Simulation summary

1. tungsten monocarbide in No. 187, WC-type crystal, [0001] compressive loading, cell otherwise free to relax: r²SCAN shortest W-C distance (among the unstrained crystal's neighbours, at the highest stress) 2.13 Å, longest W-C distance (among the unstrained crystal's neighbours, at the highest stress) 2.13 Å